| compound | space group | case | method | remark | result |
|---|---|---|---|---|---|
| wurtzite gallium mononitride | P6_3mc | substitutional boron on the gallium site, charge 0, C3v symmetry, local vibrational mode: the 3rd highest of 4, 2-fold degenerate, in a phonon gap | RPBE at r2SCAN's lattice | its lab check passed, but had no case like this | harmonic vibrational frequency 450 cm⁻¹ |
| monoclinic hafnium(IV) oxide | P2_1/c | substitutional barium on the hafnium site next to interstitial hydrogen, C1-symmetric defect with net charge -3 | RPBE at r2SCAN's lattice | may depend on the cell's size and k-points | shortest H–Hf bond length at the defect 2.029 Å |
| dissociation of C2H5* into C2H4* and H* on N-terminated ε-TaN(10-11) | - | - | r2SCAN+rVV10//rev-vdW-DF2 | not checked against measurements | ΔE_rxn (species adsorbed separately) -0.86 eV |
| reaction NH3* + F* → NH2* + HF* on the Cu(111) surface | - | - | RPBE//rev-vdW-DF2 | - | activation energy Ea (reference: reactants adsorbed separately) 0.65 eV |
| indium gallium zinc oxide | P2/m | substitutional tin on the gallium site next to interstitial fluorine, Ga and Zn ordered in rows, charge +1, spin 1/2, about Cs symmetry, nucleus: O with 2 Ga at 1.81 to 2.01 Å, with the most spin | r2SCAN on HSE06 geometries | in a test radical the isotropic part was over 25% off the all-electron value | isotropic part of the ¹⁷O hyperfine tensor -65.5 MHz; anisotropic part b of the ¹⁷O hyperfine interaction (A∥ = a_iso + 2b) -82.6 MHz |
| α-cristobalite SiO2(101) with 4.9 single silanols per nm² | - | C atom (in C3H9HfO3; bonded to 3 H and O; one of 3 alike) of the adsorbed product of the step O-H* + Hf(OMe)4 → O-Hf(OMe)3* + MeOH, coverage 0.61 per nm² | HSE06 ΔSCF on r2SCAN+rVV10 geometries | its lab check passed, but had no case like this; the product may have lower forms | EB(C 1s) (adsorbate-free surface E_vac = 0, calibrated to one experimental line) 292.04 eV |
| P42/nmc polymorph of ZrO2 with an overall cation-site La occupancy of 12.5%, a compensating O-site vacancy fraction of 3.12% and the dopants ordered to fill contiguous cation planes one at a time, perpendicular to the polar polymorph's c axis | - | unstrained Zr28La4O62 supercell | r2SCAN+rVV10 | the tetragonal cell is distorted, and is tetragonal only on average | average effective coordination number of La 7.3; mean bond distance of La to its bonded neighbours 2.437 Å; average effective coordination number of Zr 6.6; mean bond distance of Zr to its bonded neighbours 2.150 Å; average effective coordination number of O 3.3; mean bond distance of O to its bonded neighbours 2.165 Å |
| H interstitial in an amorphous In-Zn mixed oxide (In:Zn = 5:1 by moles of metal) | - | sample #7, 174 atoms | DD-PBE0 + transition-state theory with r2SCAN prefactors | a learned potential made the glass; the activation energy is too high, to judge by measurements | diffusion activation energy of the defect (charge state +1, 100–400 °C) 1.07 eV; log10 of the frequency factor D0 for diffusion in cm²/s, charge +1, 100–400 °C -2.4 |
| amorphous InGaZnO_x (In/Ga/Zn molar ratio 3/1/1) | - | Zn atom (bonded to 4 O; to 5 O without the defect; 3.68 Å from the defect) at interstitial H (charge -1; as H on metal; nearest metals In at 1.8 Å, In at 2.2 Å, Ga at 2.9 Å, In at 3.0 Å and Zn at 3.7 Å) | r²SCAN | not checked against measurements; a learned potential made the glass; usually not the lowest form at this charge; includes a lasting rearrangement of the glass; without the cell's charged background, about 0.2 eV higher per unit of positive charge; with the core hole its sign may differ | ΔEB(Zn 1s, initial state) with respect to the pristine-film Zn average 0.01 eV; change in the atom's initial-state Zn 1s binding energy on introducing the defect -0.06 eV |
| the aqueous conversion of [WOF2(OH)(H2O)2] (distorted octahedral, doublet) to [WOF2(OH)(H2O)] (trigonal bipyramidal, doublet) | - | balanced by liquid water | ωB97M-V/SMD//B3LYP-D4 with no outer waters | not checked against measurements | ΔG° at 25 °C 7.6 kJ mol⁻¹ |
| the reaction Mo(CH2CHCHCH2)* → Mo* + CH2CHCHCH2* on Mo(110) | - | - | harmonic transition-state theory on r2SCAN+rVV10//rev-vdW-DF2 | the same calculation in rev-vdW-DF2 missed its lab check on barriers | log₁₀ of the forward rate constant kf (s⁻¹) at 200 °C 5.4; log₁₀ of the forward rate constant kf (s⁻¹) at 300 °C 6.8; log₁₀ of the forward rate constant kf (s⁻¹) at 400 °C 7.8; log10(k_rev/s⁻¹) at 300 °C, per site at unit coverages 6.6 |
| gas-phase dissociative ionization e⁻ + Nb(NtBu)(OH)2 → Nb(NtBu)(OH)⁺ + OH + 2 e⁻ | - | - | B2GP-PLYP-D3(BJ)//ωB97X-D3(BJ) | not checked against measurements | thermochemical threshold at 0 K 11.54 eV |